Simulation summary

LAK on r2SCAN geometries gives an In atom (neighbours O at 2.10, 2.17, 2.21, 2.30 and 2.57 Å; nearest metal Zn at 3.05 Å; 1.95 Å from the defect) with the most spin in its sphere at an O vacancy holding one H (charge 0; as H on metal; the missing O was bonded to 2 In and 1 Zn; nearest metals In at 2.0 Å, In at 2.0 Å, Zn at 2.2 Å, Ga at 2.9 Å and Ga at 3.0 Å) in InGaZnO$_4$ in the amorphous state (remark: a learned potential made the glass; it may ionize in a larger cell; this form is never the stable one in HSE06) a local s spin magnetization inside the PAW sphere of 0.087 electrons, a p component of the local spin magnetization in the PAW sphere of 0.061 electrons and a d-orbital spin population in the atom's PAW sphere of 0.009 electrons.

r2SCAN predicts that an O atom (neighbours Ga at 1.85 Å (which has 3 O), Ga at 1.92 Å (5 O), In at 2.30 Å (5 O); 2.5 Å from the defect) at an O vacancy with one H 2.3 Å away (charge 0; as H on metal; the missing O was bonded to 2 In and 1 Ga; the metals nearest to the vacant site are Ga at 1.7 Å, In at 1.8 Å, In at 2.5 Å, Ga at 2.9 Å and Zn at 3.1 Å) in amorphous In-Ga-Zn-O (In:Ga:Zn = 2:3:1) (remark: a learned potential made the glass; this form is never the stable one in HSE06) has a local s spin magnetization inside the PAW sphere of 0.004 electrons and a p component of the local spin magnetization in the PAW sphere of 0.032 electrons.